First-principles data

| Compound | Space group | Case | Functional | Remark | Result | experimental value |
|---|---|---|---|---|---|---|
| W2Fe4MgBa5KRbO19(01-12) slab | P3m1 | - | DFT-r2SCAN | may be polar | surface energy 0.9 J/m² | - |
| titanium molybdenum germanide Ti4MoGe3 | I4/mcm | - | DFT-r2SCAN | - | net moment 0.0 μB per atom | - |
| Ca2MgMn2P2O2 | I4/mmm | (106) surface | DFT-r2SCAN | perhaps lowered by a distortion | surface energy 1.4 J/m² | - |
| calcium aluminum hafnium oxide CaAl2HfO6 | Pmc2_1 | - | DFT-r2SCAN | - | volume 10 Å³ per atom | - |
| ordered ZnTe0.5S0.5 | Pca2_1 | - | r2SCAN+rVV10 | - | calculated band gap 2.1 eV | ZnTe0.5S0.5 (alloy): band gap 2.36 eV |
| strontium lanthanum iron oxide SrLaFe3O7 | P2_1 | - | DFT-HSE06 | - | volume 15 Å³ per atom | - |
| CaPb(CO3)2 | P-1 | - | DFT-r2SCAN | - | density 4.60 g/cm³; cohesive energy 5.67 eV/atom | - |
| VTiLiC14S4 | P1 | - | DFT-r2SCAN | the magnetic order is undecided | net moment 0.0 μB per atom | - |
| GeRu2O6 | Pbcn | - | DFT-r2SCAN | - | density 6.83 g/cm³; energy above competing phases 75 meV/atom; cohesive energy 5.05 eV/atom | - |
| Cu5O4 | P4/mbm | - | r2SCAN+U | - | volume 11 Å³ per atom | - |
| InCdMgLiTe4 | I-4 | - | DFT-HSE06 | - | net moment 0.0 μB per atom | - |
| TcLaNa13KSi4O20 | I-4 | start: HSE06 | G0W0@HSE06 | - | least direct gap by G0W0 from HSE06 4.28 eV; excess of the least direct gap over the band gap by G0W0 from HSE06 0.00 eV | - |
| Os4CoWSc2B2 | P4/mbm | - | DFT-PBEsol | - | mean linear thermal expansion at 300 K in the full quasi-harmonic approximation by PBEsol 6.3 10⁻⁶/K; share of the positive part of the expansion at 300 K that modes with a negative Grüneisen parameter cancel, by PBEsol 0.00 % | - |
| barium manganese nitride BaMn2N2 | P3 | - | DFT-HSE06 | - | calculated least direct gap 0.11 eV | - |
| Al3Zn2Ni4Fe2Ti | P-3m1 | - | DFT-r2SCAN | - | volume 12 Å³ per atom | - |
| SiO2 | I-42d | - | DFT-r2SCAN | - | energy of formation -2.7 eV per atom | SiO2 (α): formation enthalpy -910.7 kJ/mol (single crystal, 298.15 K, calorimetry) |